DFT results

r²SCAN gives magnesium acetylide in P4₂/mnm (biaxially strained by +1.6% in the (001) plane) a median optical transition energy of 7.136 eV, an E_strain of 4.288 meV/atom and an avg. in-plane stress (+ = tension) of 3.316 GPa.
OFR2 gives antimony selenobromide in P3m1 a median optical transition energy of 3.502 eV.
r²SCAN gives ScInC₃N₆ in Cm a median optical transition energy of 6.373 eV.
rev-vdW-DF2 predicts that PbSiO3 in Pmmn has a median optical transition energy of 6.911 eV.
PBEsol predicts that Fr₂NiH₄ in I4/mmm has a median optical transition energy of 6.209 eV.
GW (G₀W₀@r²SCAN) predicts that LaAlSe₂ in Cm (at a pressure of 6 GPa) has a median optical transition energy of 4.570 eV.
PBEsol gives ordered YGa₂Sc₀.₅Al₀.₅N₄ in Amm2 (-1% [001] uniaxial strain) a median optical transition energy of 5.788 eV, an E_strain of 0.208 meV/atom and a uniaxial stress σ (positive in tension) of -0.458 GPa.
rVV10 predicts that C4Se6 in P21/c has a median optical transition energy of 3.644 eV.